Crystal; Space group; System; Theory; Remark; Result
atomic H adsorbed on Ru(101̄5) precovered with 1.2 chd per nm²; -; 1.69 nm² cell, chd: 1,3-cyclohexadiene; RPBE//rev-vdW-DF2; the same calculation in rev-vdW-DF2 missed its lab check on clean surfaces; ΔE_f (vs. H₂(g)) -0.50 eV
zircon (ZrSiO₄); -; C-for-O substitution (C_O); DD-RSH-CAM; this charge state isn't settled; "d_min(C–Si), q = -1 1.76 angstrom; off-center displacement of C (charge state -1) 0.05 angstrom; d_min(C–Si), q = -2 1.72 angstrom; off-center displacement of C (charge state -2) 0.05 angstrom"
the aqueous cleavage of the Si-N bond of Si(NH2)F2-N(SiH3)2 (a cluster model of silicon nitride) by OH⁻ with N(CH3)4⁺; -; 3 further explicit waters, etchant at 1 mol/L, its parts already together, associative path; ωB97M-V/SMD//B3LYP-D4; this method missed its lab check; "Gibbs free energy of the fourth transition state (Si-N bond cleavage) relative to the separated reactants at 25 °C 0.9 kJ mol⁻¹; Gibbs free energy change from the separated reactants to the product complex at 25 °C -80.2 kJ mol⁻¹"
3C-SiC; -; Sc-for-Si substitution (Sc_Si), most stable configuration of each charge state; DD-r²SCAN; "the spin is unsure; not checked against measurements"; "(0/+) thermodynamic transition level above the valence band edge 0.21 eV; pressure coefficient of the (+1/0) charge transition level with respect to the valence band edge 2 meV/GPa; shift per unit pressure of the (+1/0) trap depth measured from the conduction band edge, E_C − E_T -3 meV/GPa"
an extra Ir atom in amorphous SiO2 of low density; -; Fermi level at mid-gap; PBEsol on r²SCAN geometries; "not checked against measurements; the glass is a bond-switching model"; thermodynamically stable charge state 0.00 e
amorphous In-Ga oxide (In:Ga = 1:5); -; "Ga atom (neighbours O at 1.82, 1.87 and 1.91 Å; nearest metal Ga at 2.85 Å; 2.47 Å from the defect) with the most spin in its sphere at an O vacancy holding one H (charge 0; as H on metal; the missing O was bonded to 3 Ga; nearest metals Ga at 1.9 Å, Ga at 1.9 Å, Ga at 2.5 Å, Ga at 3.3 Å and Ga at 3.5 Å)"; HSE06 on r²SCAN geometries; "not checked against measurements; a learned potential made the glass; this method's Ga and In couplings were 30 to 70% too small in two measured radicals; the isotropic part lacks core polarization; this form is never the stable one in HSE06"; "⁶⁹Ga isotropic hyperfine coupling constant 2398 MHz; ⁶⁹Ga principal hyperfine coupling (smallest in magnitude) 2321 MHz; intermediate-magnitude principal value of the ⁶⁹Ga hyperfine tensor 2326 MHz; largest-magnitude principal value of the ⁶⁹Ga hyperfine tensor 2549 MHz"
α-cristobalite SiO2(101) with 4.9 single silanols per nm²; -; band of the Mo-O stretch of OH bonded to Mo (one mode per cell) at the reacting site before the step O-MoCl3(OH)* + H2O → O-MoCl2(OH)2* + HCl (earlier: MoCl5 binds at O-H and loses Cl as HCl, then H2O replaces the grafted group's Cl with OH, releasing HCl), 1.6 nm² cell; rev-vdW-DF2; "such values missed their lab check in r2SCAN+rVV10; less sure, as it couples to atoms that were held"; ν̃_harm 703 cm-1
ferroelectric orthorhombic HfO₂; -; Sr–Ta defect pair (Sr_Hf–Ta_Hf), charge 0, spin 1/2, about C1 symmetry, nucleus: Hf with 7 O at 2.01 to 2.31 Å, 2.08 Å from the atom with the most spin; HSE06; "this charge is never the stable one; the electron may be partly the host's own; the isotropic part lacks core polarization"; "principal component of A(¹⁷⁷Hf) with the smallest absolute value -23.8 MHz; principal component of A(¹⁷⁷Hf) with the second-largest magnitude -24.6 MHz; ¹⁷⁷Hf HFC principal value A_ii (greatest in magnitude) -27.1 MHz"
cubic Y2O3; Ia-3; Sb on Y's site, on the Y site with 6 O neighbours at a mean 2.28 Å, net spin 0 μB at charge 0 and 1 μB at charge -1, in a metastable form at charge 0; DD-r²SCAN; "one charge is never the lowest (negative U); such values missed their lab check"; "reorganization energy in charge state 0, from the optimized geometry of charge state -1 2.04 eV; reorganization energy in charge state -1, from the optimized geometry of charge state 0 1.86 eV"
AlN(10-10), with one OH on each top Al and one H on each top N; -; Mo atom (bonded to 2 O and 2 Cl, and to 2 O of the surface) of intact adsorbed MoO2Cl2, coverage 1.08 per nm²; r²SCAN ΔSCF on r²SCAN+rVV10 geometries; "its lab check passed, but had no case like this; the surface is metastable, as it has a lower form; its calibration, in a metal, may not carry over; less sure, as electrons probably drifted into a level that the hole pulls down; functionals disagree widely; less sure for a transition metal in a compound"; E_B(Mo 3d5/2) (adsorbate-free surface E_vac = 0, calibrated to one experimental line) 237.37 eV
the reaction CH3CH2OH* → CH3CHOH* + H* on Mo(110) precovered with 2.3 (EtCp) per nm²; -; 1.75 nm² cell; harmonic transition-state theory on RPBE//rev-vdW-DF2; the reactant is unbound in this method, so this means little; "decadic logarithm of the forward rate coefficient in s⁻¹ at 200 °C -3.9; decadic logarithm of the forward rate coefficient in s⁻¹ at 300 °C -1.2; decadic logarithm of the forward rate coefficient in s⁻¹ at 400 °C 0.6"
β-Si₃N₄(0001) with NH₂ and NH coverages of 6.0 and 6.0 nm⁻²; -; "band of the Mo-N stretch of N bonded to Mo and Si (mixed with the Si-N stretch of N bonded to Mo and Si; twist of NH2 bonded to two Si; one mode per cell) at the reacting site before the step N-MoCl4* + NH3 → N-MoCl3(NH2)* + HCl (earlier: MoCl5 binds at N-H and loses Cl as HCl; one surface proton had also moved), cell area 1.5 nm²"; rev-vdW-DF2; such values missed their lab check in r2SCAN+rVV10; ν̃_harm 1058 cm-1